[transition-state theory with Eckart tunneling on r2SCAN-D4//ωB97X-D3(BJ)] protonolysis reaction Ga(CH3)2F(g) + HF(g) → Ga(CH3)F2(g) + CH4(g) (remark: the same calculation in ωB97M-V missed its lab check on rates): decadic logarithm of the reaction rate constant in cm³ per molecule per second at 100 °C in the high-pressure limit = -14.5, decadic logarithm of the reaction rate constant in cm³ per molecule per second at 200 °C in the high-pressure limit = -14.2, decadic logarithm of the reaction rate constant in cm³ per molecule per second at 300 °C in the high-pressure limit = -14.0, decadic logarithm of the reaction rate constant in cm³ per molecule per second at 400 °C in the high-pressure limit = -13.8
[HSE06 ΔSCF on r2SCAN+rVV10 geometries] α-cristobalite SiO2(101) slab with single (Q3) silanols at a coverage of 4.9 nm⁻², Hf atom (in Cl2Hf; bonded to 2 Cl, and to 2 O of the surface) of the adsorbed product of the step O-HfCl3* + H → O-HfCl2* + HCl (earlier: HfCl4 binds at O-H and loses Cl as HCl), θ = 0.61 nm⁻² (remark: not checked against measurements; the product may have lower forms; about the mean of a spin-split line; less sure for a transition metal in a compound): Hf 4f7/2 binding energy shift relative to Hf bonded to 4 Cl in gas-phase HfCl4 = -2.12 eV